{"formula": "CeMgNi4", "sg": "F-43m", "xc": "r2SCAN meta-GGA", "Fermi-level DOS projected onto Ce 5d orbitals (per eV per Ce atom)": 0.13, "Fermi-level DOS projected onto Ce 4f orbitals (per eV per Ce atom)": 0.29, "Fermi-level DOS projected onto Ni 3d orbitals (per eV per Ni atom)": 0.27}
{"formula": "orthorhombic NiCo3", "sg": "Pmm2", "xc": "r2SCAN meta-GGA", "Fermi-level DOS projected onto Co 3d orbitals (per eV per Co atom)": 0.74, "Fermi-level DOS projected onto Ni 3d orbitals (per eV per Ni atom)": 0.59}
{"formula": "orthorhombic AlTb", "sg": "Pbcm", "xc": "r2SCAN meta-GGA", "Fermi-level DOS projected onto Tb 5d orbitals (per eV per Tb atom)": 0.73, "Fermi-level DOS projected onto Al 3p orbitals (per eV per Al atom)": 0.20}
{"formula": "BaSrIn4", "sg": "P-6m2", "xc": "r2SCAN meta-GGA", "Fermi-level DOS projected onto Ba 5d orbitals (per eV per Ba atom)": 0.068, "Fermi-level DOS projected onto Sr 4d orbitals (per eV per Sr atom)": 0.067, "Fermi-level DOS projected onto In 5s orbitals (per eV per In atom)": 0.014, "Fermi-level DOS projected onto In 5p orbitals (per eV per In atom)": 0.044}
{"formula": "hexagonal ZnPtCa", "sg": "P-62m", "xc": "r2SCAN meta-GGA", "Fermi-level DOS projected onto Ca 3d orbitals (per eV per Ca atom)": 0.20, "Fermi-level DOS projected onto Pt 5d orbitals (per eV per Pt atom)": 0.11, "Fermi-level DOS projected onto Zn 3d orbitals (per eV per Zn atom)": 0.005}
{"formula": "tetragonal Fe5MnW2B2", "sg": "P4/mbm", "xc": "r2SCAN meta-GGA", "Fermi-level DOS projected onto W 5d orbitals (per eV per W atom)": 0.48, "Fermi-level DOS projected onto Mn 3d orbitals (per eV per Mn atom)": 0.75, "Fermi-level DOS projected onto Fe 3d orbitals (per eV per Fe atom)": 0.84, "Fermi-level DOS projected onto B 2p orbitals (per eV per B atom)": 0.11}
{"formula": "La6RuRh2Pt", "sg": "R3", "xc": "r2SCAN meta-GGA", "Fermi-level DOS projected onto La 5d orbitals (per eV per La atom)": 0.49, "Fermi-level DOS projected onto La 4f orbitals (per eV per La atom)": 0.051, "Fermi-level DOS projected onto Ru 4d orbitals (per eV per Ru atom)": 0.18, "Fermi-level DOS projected onto Rh 4d orbitals (per eV per Rh atom)": 0.13, "Fermi-level DOS projected onto Pt 5d orbitals (per eV per Pt atom)": 0.073}
{"formula": "rhombohedral YCa3", "sg": "R-3m", "xc": "r2SCAN meta-GGA", "Fermi-level DOS projected onto Ca 3d orbitals (per eV per Ca atom)": 0.58, "Fermi-level DOS projected onto Y 4d orbitals (per eV per Y atom)": 1.32}
{"formula": "monoclinic Cu3Pd4Cr2", "sg": "C2/m", "xc": "r2SCAN meta-GGA", "Fermi-level DOS projected onto Cr 3d orbitals (per eV per Cr atom)": 0.85, "Fermi-level DOS projected onto Pd 4d orbitals (per eV per Pd atom)": 0.30, "Fermi-level DOS projected onto Cu 3d orbitals (per eV per Cu atom)": 0.11}
{"formula": "tetragonal RhCoYGe2", "sg": "I-4m2", "xc": "r2SCAN meta-GGA", "Fermi-level DOS projected onto Y 4d orbitals (per eV per Y atom)": 0.56, "Fermi-level DOS projected onto Co 3d orbitals (per eV per Co atom)": 0.71, "Fermi-level DOS projected onto Rh 4d orbitals (per eV per Rh atom)": 0.48, "Fermi-level DOS projected onto Ge 4s orbitals (per eV per Ge atom)": 0.025, "Fermi-level DOS projected onto Ge 4p orbitals (per eV per Ge atom)": 0.24}
{"formula": "Pd4BiSe", "sg": "Imma", "xc": "r2SCAN meta-GGA", "Fermi-level DOS projected onto Pd 4d orbitals (per eV per Pd atom)": 0.30, "Fermi-level DOS projected onto Bi 6s orbitals (per eV per Bi atom)": 0.051, "Fermi-level DOS projected onto Bi 6p orbitals (per eV per Bi atom)": 0.32, "Fermi-level DOS projected onto Se 4p orbitals (per eV per Se atom)": 0.42}
{"formula": "orthorhombic AuLa3N", "sg": "Pnma", "xc": "r2SCAN+rVV10", "Fermi-level DOS projected onto La 5d orbitals (per eV per La atom)": 0.66, "Fermi-level DOS projected onto La 4f orbitals (per eV per La atom)": 0.053, "Fermi-level DOS projected onto Au 5d orbitals (per eV per Au atom)": 0.071, "Fermi-level DOS projected onto N 2p orbitals (per eV per N atom)": 0.045}
{"formula": "SrLa4N5", "sg": "Immm", "xc": "r2SCAN meta-GGA", "Fermi-level DOS projected onto Sr 4d orbitals (per eV per Sr atom)": 0.18, "Fermi-level DOS projected onto La 5d orbitals (per eV per La atom)": 0.13, "Fermi-level DOS projected onto La 4f orbitals (per eV per La atom)": 0.085, "Fermi-level DOS projected onto N 2p orbitals (per eV per N atom)": 0.93}
{"formula": "Pt2PdIn", "sg": "P21/m", "xc": "r2SCAN meta-GGA", "Fermi-level DOS projected onto Pt 5d orbitals (per eV per Pt atom)": 0.42, "Fermi-level DOS projected onto Pd 4d orbitals (per eV per Pd atom)": 0.29, "Fermi-level DOS projected onto In 5s orbitals (per eV per In atom)": 0.085, "Fermi-level DOS projected onto In 5p orbitals (per eV per In atom)": 0.15}
{"formula": "tetragonal Pt4NiMg5", "sg": "P4/mmm", "xc": "r2SCAN meta-GGA", "Fermi-level DOS projected onto Ni 3d orbitals (per eV per Ni atom)": 0.37, "Fermi-level DOS projected onto Pt 5d orbitals (per eV per Pt atom)": 0.098}
{"formula": "RbPb2F7", "sg": "Cmmm", "xc": "r2SCAN meta-GGA", "Fermi-level DOS projected onto Pb 6s orbitals (per eV per Pb atom)": 0.53, "Fermi-level DOS projected onto Pb 6p orbitals (per eV per Pb atom)": 0.032, "Fermi-level DOS projected onto F 2p orbitals (per eV per F atom)": 0.16}
{"formula": "tetragonal Sn6Co4Ca", "sg": "I-42m", "xc": "r2SCAN meta-GGA", "Fermi-level DOS projected onto Ca 3d orbitals (per eV per Ca atom)": 0.13, "Fermi-level DOS projected onto Co 3d orbitals (per eV per Co atom)": 0.78, "Fermi-level DOS projected onto Sn 5s orbitals (per eV per Sn atom)": 0.023, "Fermi-level DOS projected onto Sn 5p orbitals (per eV per Sn atom)": 0.18}
{"formula": "rhombohedral NpCsI6", "sg": "R-3m", "xc": "r2SCAN+U", "Fermi-level DOS projected onto Np 6d orbitals (per eV per Np atom)": 0.035, "Fermi-level DOS projected onto Np 5f orbitals (per eV per Np atom)": 0.14, "Fermi-level DOS projected onto I 5p orbitals (per eV per I atom)": 0.54}
{"formula": "orthorhombic GaCa4N", "sg": "Cmcm", "xc": "r2SCAN+rVV10", "Fermi-level DOS projected onto Ca 3d orbitals (per eV per Ca atom)": 0.32, "Fermi-level DOS projected onto Ga 4s orbitals (per eV per Ga atom)": 0.011, "Fermi-level DOS projected onto Ga 4p orbitals (per eV per Ga atom)": 0.88, "Fermi-level DOS projected onto N 2p orbitals (per eV per N atom)": 0.033}
{"formula": "orthorhombic CuMgCa2", "sg": "Cmcm", "xc": "r2SCAN meta-GGA", "Fermi-level DOS projected onto Ca 3d orbitals (per eV per Ca atom)": 0.78, "Fermi-level DOS projected onto Cu 3d orbitals (per eV per Cu atom)": 0.062}
{"formula": "tetragonal Cu3Ba2LiSb4", "sg": "P-4m2", "xc": "r2SCAN meta-GGA", "Fermi-level DOS projected onto Ba 5d orbitals (per eV per Ba atom)": 0.19, "Fermi-level DOS projected onto Cu 3d orbitals (per eV per Cu atom)": 0.19, "Fermi-level DOS projected onto Sb 5s orbitals (per eV per Sb atom)": 0.030, "Fermi-level DOS projected onto Sb 5p orbitals (per eV per Sb atom)": 0.56}
{"formula": "Rh3Sb2As2", "sg": "P21/c", "xc": "r2SCAN meta-GGA", "Fermi-level DOS projected onto Rh 4d orbitals (per eV per Rh atom)": 0.60, "Fermi-level DOS projected onto Sb 5s orbitals (per eV per Sb atom)": 0.084, "Fermi-level DOS projected onto Sb 5p orbitals (per eV per Sb atom)": 0.38, "Fermi-level DOS projected onto As 4s orbitals (per eV per As atom)": 0.055, "Fermi-level DOS projected onto As 4p orbitals (per eV per As atom)": 0.41}
{"formula": "orthorhombic GaSc3", "sg": "Immm", "xc": "r2SCAN meta-GGA", "Fermi-level DOS projected onto Sc 3d orbitals (per eV per Sc atom)": 0.93, "Fermi-level DOS projected onto Ga 4s orbitals (per eV per Ga atom)": 0.005, "Fermi-level DOS projected onto Ga 4p orbitals (per eV per Ga atom)": 0.29}
{"formula": "trigonal Cu2LaBaSb2", "sg": "P-3m1", "xc": "r2SCAN+rVV10", "Fermi-level DOS projected onto Ba 5d orbitals (per eV per Ba atom)": 0.73, "Fermi-level DOS projected onto La 5d orbitals (per eV per La atom)": 1.41, "Fermi-level DOS projected onto La 4f orbitals (per eV per La atom)": 0.090, "Fermi-level DOS projected onto Cu 3d orbitals (per eV per Cu atom)": 0.047, "Fermi-level DOS projected onto Sb 5s orbitals (per eV per Sb atom)": 0.003, "Fermi-level DOS projected onto Sb 5p orbitals (per eV per Sb atom)": 0.11}